{"compound": "ScAuZnIn", "space_group": "F-43m, #216", "system": "(110) facet, 4.7 Å film", "method": "optB88-vdW", "remark": "doubtful", "N(E) within ~0.2 eV of EF [states/eV per atom]": 0.748}
{"compound": "Zr2FeIn", "system": "(110) film, about 9 Å thick (on the ordered crystal's own axes)", "method": "DFT (r2SCAN)", "N(E) within ~0.2 eV of EF [states/eV per atom]": 0.590, "spin polarization ratio near the Fermi energy [%]": 10.51, "maximum local spin moment [Bohr magnetons]": 2.088}
{"compound": "Ti5Pd", "space_group": "P4/mmm, #123", "system": "(110) facet, 4.1 Å film", "method": "DFT (r2SCAN)", "N(E) within ~0.2 eV of EF [states/eV per atom]": 1.121}
{"compound": "LaYBi", "space_group": "I4/mmm, #139", "method": "r2SCAN+SOC", "N(E) within ~0.2 eV of EF [states/eV per atom]": 0.979}
{"compound": "SrZn3", "space_group": "R-3m, #166", "system": "(11-20) facet, 6.5 Å film", "method": "DFT-PBEsol", "N(E) within ~0.2 eV of EF [states/eV per atom]": 0.642}
{"compound": "RuCo2Cu", "space_group": "I-4m2, #119", "system": "(100) facet, 7.0 Å film", "method": "DFT (r2SCAN)", "N(E) within ~0.2 eV of EF [states/eV per atom]": 0.534, "spin polarization ratio near the Fermi energy [%]": -30.56, "maximum local spin moment [Bohr magnetons]": 2.164}
{"compound": "WRu2Ga", "space_group": "P4/mmm", "system": "(110) surface, 8.4 Å film", "method": "r2SCAN+SOC", "N(E) within ~0.2 eV of EF [states/eV per atom]": 0.699}
{"compound": "Ta3MoAs3P", "space_group": "Cm, #8", "system": "(010) facet, 5.0 Å film", "method": "DFT-PBEsol", "N(E) within ~0.2 eV of EF [states/eV per atom]": 0.593}
{"compound": "InAu2Sb", "space_group": "Pmmn, #59", "system": "(100) facet, 6.5 Å film", "method": "DFT (LDA)", "N(E) within ~0.2 eV of EF [states/eV per atom]": 0.365}
{"compound": "MoPt2", "system": "(001)-cut slab, about 12 Å thick, with Au for the outermost Pt", "method": "PBEsol+SOC", "N(E) within ~0.2 eV of EF [states/eV per atom]": 0.752}
{"compound": "CrMnAl2", "system": "(110)-cut slab, about 10 Å thick", "method": "WC", "N(E) within ~0.2 eV of EF [states/eV per atom]": 0.670}
{"compound": "La3RuSn", "space_group": "P21/m, #11", "system": "(010) facet, 7.2 Å film", "method": "hybrid DFT (HSE06)", "N(E) within ~0.2 eV of EF [states/eV per atom]": 0.556}
{"compound": "Fe3Ga2", "space_group": "R-3m, #166", "system": "(10-11) facet, 8.3 Å film", "method": "DFT (r2SCAN)", "N(E) within ~0.2 eV of EF [states/eV per atom]": 0.577, "spin polarization ratio near the Fermi energy [%]": -25.90, "maximum local spin moment [Bohr magnetons]": 2.902}
{"compound": "V5Al", "space_group": "Cmmm, #65", "system": "(100) facet, 8.6 Å film", "method": "DFT (r2SCAN)", "N(E) within ~0.2 eV of EF [states/eV per atom]": 1.179}
{"compound": "W6Ag", "space_group": "R-3, #148", "system": "(10-10) facet, 10.3 Å film", "method": "hybrid DFT (HSE06)", "N(E) within ~0.2 eV of EF [states/eV per atom]": 0.522}
{"compound": "Ni3Al2", "space_group": "Fdd2, #43", "method": "r2SCAN+rVV10", "N(E) within ~0.2 eV of EF [states/eV per atom]": 0.539}